[r²SCAN-D4//PBE0-D3(BJ)] gas-phase reaction Ti(NEt2)(OMe)3 → TiH(OMe)3 + EtN=CHMe (remark: not checked against measurements; the saddle lies below the separated products): single-step barrier height in enthalpy at 298 K = 169.3 kJ/mol
[PBE0-D3(BJ)//ωB97X-D3(BJ)] gas-phase dissociative electron attachment e⁻ + MoO2Cl2(NMe3) → MoOCl2(NMe3)⁻ + O (remark: not checked against measurements): thermochemical reaction threshold ΔE(0 K) = 4.45 eV
[HSE06] O1 Zn1, substitutional N on the O site, charge +2, spin 1/2, about Cs symmetry, nucleus: O with 4 Zn at 1.96 to 1.99 Å, 3.28 Å from the atom with the most spin, mean of 2 alike (remark: this charge is never the stable one): ¹⁷O A-tensor eigenvalue of smallest magnitude = -5.24 MHz, ¹⁷O HFC principal value Aii (second largest in magnitude) = -5.29 MHz, oxygen-17 hyperfine interaction tensor eigenvalue farthest from zero = -14.3 MHz, core spin-polarisation contribution to A_iso(¹⁷O) = 2.36 MHz
[TASK on r²SCAN geometries] Mg-doped GaN (P63mc, 2.08% of Ga sites substituted, 9.2×10²⁰ cm⁻³), periodic array of neutral dopants, at the undoped r2SCAN lattice, no spin-orbit coupling (remark: the same calculation in HSE06 missed its lab check): calculated Δ(EC − EV) on doping for the host-like band edges = 0.037 eV